Computed values

According to PBEsol, a nearest-neighbor C_i–V_Si pair in orthorhombic titanium disilicide (TiSi2) in Fddd (axes labelled so that c > b > a) (remark: not checked against measurements) has a formation energy relative to the C_Si substitution of 0.11 eV, a ΔE_f relative to the most stable C site (Ti-rich limit set by E_f = 0 for a native defect) of 0.45 eV, a ΔE_f relative to the most stable C site (Si-rich limit set by E_f = 0 for a native defect) of 2.21 eV and a formation energy relative to the most stable C site, at the midpoint of the chemical potential range of 1.33 eV.